ωB97M-V//ωB97X-D3(BJ) gives gaseous Co(O2CH)⁺ (cation of: (formato)cobalt) a GS spin multiplicity of 4.

PBE0-D3(BJ)/SMD//B3LYP-D4 with no outer waters predicts that the aqueous equilibrium [SnF3]⁻ + F⁻ ⇌ [SnF4]²⁻ (remark: the same calculation in ωB97M-V/SMD missed its lab check; the method's mean absolute error on like measurements is 8.8 log units) has a log10 of the association constant at 25 °C of 1.1.

transition-state theory on rev-vdW-DF2//r2SCAN+rVV10 predicts that the reaction O-H* + Hf(NMe2)4 → O-Hf(NMe2)3* + HNMe2 (Hf(NMe2)4 = tetrakis(dimethylamido)hafnium) at a full inhibitor layer of bis(dimethylamino)dimethylsilane (bound by SiMe2(NMe2)2 + H* → SiC4H12N* + C2H7N; 0.7 per nm²) on methylated amorphous SiO2 (a model of SiOCH), with 2.8 Si-CH3 and 1.4 OH per nm² (1.45 nm² cell, gas at 10 Pa) (remark: not checked against measurements; from a constrained structure, not a true saddle; one patch of a glass that a learned potential made; the slab may have a lower form; the top may be a constrained point on the way into the layer; with estimated vibrations) has an Arrhenius activation energy for reaction from the adsorbed state (250 °C) of 0.52 eV, a log10 of the rate constant from the adsorbed state in s⁻¹ at 250 °C of 4.9, a log kb (base 10, backward reaction, s⁻¹) at 250 °C of 0.2 and a log10 of the probability of reaction per gas-surface collision at 250 °C of -8.3.

DFT (r2SCAN) predicts that polar orthorhombic (Pca21) ZrO2 with La on 6.25% of the cation sites and Nb on 6.25% of the cation sites ((001) film at +2% biaxial strain, one quasi-random Zr28La2Nb2O64 cell, single domain, axis 1 the long one and 3 along the polarization as counted from fluorite) (remark: not checked against measurements) has a stiffness coefficient C44 of 66 GPa, a stiffness coefficient C55 of 28 GPa and a stiffness coefficient C66 of 71 GPa.

one-shot HSE06 on r2SCAN+rVV10 orbitals and geometries predicts that an unsupported ultrathin film of rutile-phase SnO₂ (P42/mnm) consisting of 11 cation planes parallel to (001) (bare) (remark: not checked against measurements; a one-shot gap may be too wide; the k-mesh can miss a band edge) has an electron affinity from the bulk CBM, averaged over both surfaces of 4.61 eV.

harmonic transition-state theory on r2SCAN+rVV10//rev-vdW-DF2 predicts that the elementary step MoO(NH₃)* → MoO* + NH₃* on the Mo/N termination of β-Mo₂N(001) (remark: the same calculation in rev-vdW-DF2 missed its lab check on barriers) has a log10 of the rate constant of the forward reaction in s⁻¹ at 200 °C of 0.9, a log10 of the rate constant of the forward reaction in s⁻¹ at 300 °C of 3.1 and a log10 of the rate constant of the forward reaction in s⁻¹ at 400 °C of 4.6.

DFT (r2SCAN) gives P on O's site in monoclinic HfO2 [P21/c] (charge +1, at a 3-fold site of O, C1 symmetry) a P-O bond distance at the defect site of 1.775 Å and a net μ_spin of 0 μ_B.

DFT (r2SCAN) predicts that Re on Rh's site at the coherent twin boundary on (111) in Rh [Fm3̄m, No. 225] (remark: this method missed its lab check) has a Δγ per 1% of sites (dilute random solution estimate) of -6.8 mJ/m².